DFT results

monoclinic zirconium dioxide in P2_1/c, F_i, charge -1, atom: F with 3 Zr at 2.18 to 2.44 Å and 6 O at 2.28 to 2.62 Å, part of the defect by r²SCAN => F Bader charge q (ground state) -0.80 e
alpha-aluminum oxide in R-3c, H_i–F_O pair, charge -2, atom: F with 2 Al at 1.71 to 1.83 Å and 1 O at 2.22 Å, part of the defect by r²SCAN (remark: leaves out electrons in basins with no nucleus) => F Bader charge q (ground state) -0.94 e
ditantalum nitride (Ta2N) in P-31m, interstitial fluorine (F_i) diffusion, highest saddle point along the three-dimensional migration path, F adjacent to 4 Ta and 3 N by r²SCAN => Bader charge on F -0.83 e, V_Bader(F) 7.5 Å3
(0001) face of beta-Si3N4 bearing 6.0 NH2 and 6.0 NH species per square nanometre, F atom (in a molecule with no bond to the surface; bonded to H; accepting an H bond from N, donating an H bond to N) of intact adsorbed HF, θ = 0.67 nm⁻² by r2SCAN on r2SCAN+rVV10 geometries => ground-state q_Bader(F) -0.83 e, F Bader charge (core-hole state, incl. hole charge) 0.00 e, Bader electrons gained by the adsorbate upon core-hole creation (overestimates the charge transfer) 0.21
bare AlN(10-10), F atom (in CF; bonded to C) of reacted CF2 (split into CF (on Al and N) and F (on Al)), coverage 1.08 per nm² by r2SCAN on r2SCAN+rVV10 geometries (remark: other products may be lower) => ground-state q_Bader(F) -0.67 e, F Bader charge (core-hole state, incl. hole charge) 0.03 e, Bader electrons gained by the adsorbate upon core-hole creation (overestimates the charge transfer) 0.42
Si(100)-2×1 surface saturated with H–Si–Si–OH dimers, all oriented the same way within a row, F atom (in CHF2; bonded to C; one of 2 alike) of reacted CF2 (turned into CHF2 (with H from the slab, on O)), θ = 0.85 nm⁻² by r2SCAN on r2SCAN+rVV10 geometries (remark: other products may be lower) => ground-state q_Bader(F) -0.68 e, F Bader charge (core-hole state, incl. hole charge) 0.06 e, Bader electrons gained by the adsorbate upon core-hole creation (overestimates the charge transfer) 0.21, peak-to-peak variation of the initial-state fluorine 1s shift among like atoms 0.07 eV
(101)-oriented α-cristobalite SiO2 with a single-silanol surface concentration of 4.9 × 10¹⁴ cm⁻², F atom (bonded to Ge) of intact adsorbed GeF4, θ = 0.61 nm⁻² by r2SCAN on r2SCAN+rVV10 geometries (remark: at best metastable, as a reacted form is lower) => ground-state q_Bader(F) -0.70 e, F Bader charge (core-hole state, incl. hole charge) 0.05 e, Bader electrons gained by the adsorbate upon core-hole creation (overestimates the charge transfer) 0.07
clean NiAl(110) slab, F atom (bonded to Ta, and to Al of the surface; one of 2 alike) of intact adsorbed TaF5, θ = 1.08 nm⁻² by r2SCAN on r2SCAN+rVV10 geometries => ground-state q_Bader(F) -0.86 e, F Bader charge (core-hole state, incl. hole charge) -0.10 e, Bader electrons gained by the adsorbate upon core-hole creation (overestimates the charge transfer) 0.47
bare TiSi2 (001) substrate (C54 phase), F atom (in F4W; bonded to W, and to Ti of the surface; one of 2 alike) of reacted WF6 (split into F4W (on Si and Ti), F (on Si and Ti) and F (on Ti)), θ = 0.64 nm⁻² by r2SCAN on r2SCAN+rVV10 geometries (remark: the thin slab distorts; the surface is metastable, as it has a lower form; other products may be lower) => ground-state q_Bader(F) -0.71 e, F Bader charge (core-hole state, incl. hole charge) -0.03 e, Bader electrons gained by the adsorbate upon core-hole creation (overestimates the charge transfer) 0.65, peak-to-peak variation of the initial-state fluorine 1s shift among like atoms 0.11 eV
clean (111) surface of iridium, F atom (in F3S; bonded to S; one of 3 alike) of reacted SF4 (split into F3S (on Ir) and F (on Ir)), θ = 0.98 nm⁻² by r2SCAN on r2SCAN+rVV10 geometries (remark: other products may be lower) => ground-state q_Bader(F) -0.65 e, F Bader charge (core-hole state, incl. hole charge) 0.01 e, Bader electrons gained by the adsorbate upon core-hole creation (overestimates the charge transfer) 0.72
OH-terminated amorphous InGaZnO4 (6.9 OH nm⁻²), F atom (in F6Mo; bonded to Mo, and to Zn of the surface) of reacted MoF6 (turned into F6MoO (with O from the slab, on In and Zn)), θ = 0.86 nm⁻² by r2SCAN on r2SCAN+rVV10 geometries (remark: one small patch, and a learned potential made the glass; the surface is metastable, as it has a lower form; other products may be lower) => ground-state q_Bader(F) -0.72 e, F Bader charge (core-hole state, incl. hole charge) -0.03 e, Bader electrons gained by the adsorbate upon core-hole creation (overestimates the charge transfer) 0.21
tantalum metal (Ta) in Im-3m, bound vacancy–fluorine pair, F in 5-fold Ta coordination by r²SCAN => Bader charge on F -0.84 e, V_Bader(F) 9.7 Å3